DFT results

## Si-terminated MoSi₂(101̄1) slab (hexagonal bulk structure) with Mo(C₆H₆) adsorbed
rev-vdW-DF2 results
shortest Mo–Si bond length between adsorbate and surface: 2.48 Å
shortest Mo(adsorbate)–Mo(surface) bond length: 3.02 Å
largest Mo-C bond length inside the adsorbate: 2.35 Å
maximum C-C bond length within the adsorbate: 1.43 Å